Calculated properties

Hf2GaSb3 (P-4m2) (at 3 GPa) was studied in GGA-PBEsol, where its volume equals 21 Å³/atom.

Within PET-OMat-S (machine-learned potential), CdZnHgSe3 (Cc) (uniaxial [010] strain of +1%) is found to have a volume of 28 Å³/atom.

BaGeSi (P-6m2) was studied in PET-OMat-S (machine-learned potential), where its volume equals 27 Å³/atom.

Within N12, Ti2CN (P3m1) is found to have a volume of 9 Å³/atom.